DFT results

CH3CH2C_ads → CH3CHC_ads + H_ads on silicon-terminated TaSi2(10-12) by r²SCAN+rVV10//rev-vdW-DF2 (remark: not checked against measurements) => ΔrE for separately adsorbed species 0.03 eV
gaseous CoCl(OMe2), name: chloro(dimethyl ether)cobalt by ωB97M-V//ωB97X-D3(BJ) (remark: not checked against measurements) => adiabatic electron affinity EA_ad (anion fragments into a weakly bound complex) 0.36 eV